{"compound": "unsupported (100) nanosheet comprising 5 cationic layers of orthorhombic Pca21-ZrO2", "system": "polar along c, both faces bare", "method": "PBEsol on r2SCAN+rVV10 geometries", "remark": "not checked against measurements", "bulk energy of the parent phase with respect to monoclinic P21/c bulk [meV per cation]": 52.3}
{"compound": "freestanding polar orthorhombic (Pmn2_1) HfO2 (011) slab with 4 cation layers", "system": "orientation given for a 3.4 × 5.1 × 3.8 Å bulk cell, uncapped, face labels follow the film's initial, as-cut polarization", "method": "PBEsol on r2SCAN+rVV10 geometries", "remark": "not checked against measurements", "bulk energy of the parent phase with respect to monoclinic P21/c bulk [meV per cation]": 115.1}
{"compound": "unsupported (001) nanosheet comprising 2 cationic layers of antipolar Pbca-Hf0.5Zr0.5O2", "system": "indices based on a 10.0 × 5.2 × 5.1 Å unit cell, layered Hf/Zr ordering, bare surfaces", "method": "r2SCAN+rVV10", "remark": "not checked against measurements", "bulk energy of the parent phase with respect to monoclinic P21/c bulk [meV per cation]": 22.0}